Calculated properties

## Pt₃PdSe₈ [R3̄, rhombohedral], +1.6% biaxial strain in the (0001) plane
GFN1-xTB (tight binding) results
volume: 20.0 Å3/atom